Q: What does HSE06 give for Al on Ga's site next to Mn on Ga's site in wurtzite GaN (P63mc) (charge 0, spin 2, about Cs symmetry, nucleus: Mn with 4 N at 1.95 to 2.02 Å, part of the defect and with the most spin) (remark: transition-metal guests' couplings missed their lab check; the orbital term is left out, and may be large)?
A: The principal ⁵⁵Mn hyperfine value (smallest in size) is -57.4 MHz, the principal ⁵⁵Mn hyperfine value (middle in size) is -110 MHz, the principal ⁵⁵Mn hyperfine value (largest in size) is -126 MHz and the core-polarization part of the isotropic ⁵⁵Mn hyperfine coupling is -236 MHz.